Formula, System, Method, Remark, Electronic reaction energy [eV], Reaction free energy with each gas at 1 bar (200 °C) [eV], Reaction free energy with each gas at 1 bar (300 °C) [eV], Reaction free energy with each gas at 1 bar (400 °C) [eV]
the reaction Rh(EtCp)(cod)(g) + 81/2 H2O2(g) → Rh(s) + 15 CO2(g) + 51 H2O(g), "cod: 1,5-cyclooctadiene", optB88-vdW//rev-vdW-DF2, "this method missed its lab check, putting depositions too far uphill", -124.42, -141.39, -144.74, -148.00
reaction Cu(s) + Zn(C2H5)2(g) → CuZn(s) + 3/2 C(s) + 5/2 CH4(g), -, optB88-vdW//rev-vdW-DF2, "this method missed its lab check, putting depositions too far uphill", -2.42, -3.21, -3.36, -3.49
overall reaction MoCl5(g) + (5/3) NH3(g) = Mo(s) + (5/6) N2(g) + 5 HCl(g), -, r²SCAN+rVV10//rev-vdW-DF2, "this method missed its lab check, putting depositions too far uphill", 2.43, 0.01, -0.40, -0.80
the reaction 50/3 CuAl2(s) + [Cu(Me-amd)]2(g) → 8/3 Al4C3(s) + 56/3 CuAl(s) + 4 AlN(s) + 9 H2(g), "Me-amd: N,N'-dimethylacetamidinate", r²SCAN+rVV10//rev-vdW-DF2, "this method missed its lab check, putting depositions too far uphill", -17.41, -22.47, -23.08, -23.70
reaction 7 AlH3(N(CH3)3)(g) + TiI4(g) → Al3Ti(s) + 4 AlH2I(g) + 7 N(CH3)3(g) + 13/2 H2(g), -, r²SCAN+rVV10//rev-vdW-DF2, "this method missed its lab check, putting depositions too far uphill", 3.28, -3.27, -4.50, -5.74
"Ru(s) formation from RuO4(g) and 8 HCOOH(g) with 8 CO2(g), 4 H2(g) and 4 H2O(g) as by-products", -, rev-vdW-DF2, "this method missed its lab check, putting depositions too far uphill", -6.28, -11.03, -11.85, -12.68
reaction Ir(CH2CHCH2)3(g) + 6 HCHO(g) → Ir(s) + 9/2 C2H4(g) + 6 CO(g) + 9/2 H2(g), -, r²SCAN+rVV10//rev-vdW-DF2, "this method missed its lab check, putting depositions too far uphill", 2.71, -3.67, -4.80, -5.92
reaction 3/4 WSi2(s) + WF6(g) → 7/4 W(s) + 3/2 SiF4(g), -, RPBE//rev-vdW-DF2, "this method missed its lab check, putting depositions too far uphill", -3.77, -4.10, -4.17, -4.24